Sc2Fe2CSn2(010) surface [C2/m], t_film = 5.1 Å | r²SCAN+rVV10 | WF: 3.78 eV
calcium tin selenide (Ca2SnSe4) [Cmmm], neutral Se antisite on the Sn site (Se_Sn), 28-atom supercell, elemental reference states | PBEsol | formation energy: 1.58 eV
vanadium tin platinum selenide (VSnPtSe6) [Cm], freestanding sheet, layer count 2 | r²SCAN | max. atomic spin moment ms: 1.365 μ_B
intermetallic NbPtCu(11-20) surface [P-6m2], t_film = 8.6 Å | HSE06 | density of states within about 0.2 eV of the Fermi energy: 0.683 states/eV per atom
intermetallic BaLa2Co(11-20) surface [R-3m], t_film = 4.0 Å | PBEsol | density of states within about 0.2 eV of the Fermi energy: 1.381 states/eV per atom
ordered Ga0.5Al0.5As [P3m1], Be replacing Al (Be_Al) (site 3 of 3), substituted fraction x = 1/9 | r²SCAN | cell parameter a: 3.975 Å | unit cell dimension c: 19.71 Å | average of the 4 shortest interatomic distances from the doping site: 2.295 Å | relative change in mean atomic volume: -1.501 %
intermetallic Ni4Cu5(101) surface [I4/mmm], t_film = 9.5 Å | r²SCAN | surface formation energy: 2.20 J/m^2
lanthanum nickel bismuth arsenide (LaNi2BiAs) [P4/nmm], (100)-oriented surface, t_film = 4.4 Å | r²SCAN | mean nearest-neighbour (NN) spacing: 2.547 Å | film thickness t from the outermost nuclear positions: 2.956 Å | shortest nearest-neighbor distance: 2.416 Å